Calculated properties

Calculations on Ta-doped Σ5 (310)[001] symmetric tilt grain boundary of bcc W (solute swapped for a W atom 2.1 Å from the plane of the boundary, one per 0.79 nm² of boundary area) with r²SCAN (remark: this method missed its lab check) yield a segregation energy from a substitutional site in bulk W (negative if bound) of 0.12 eV.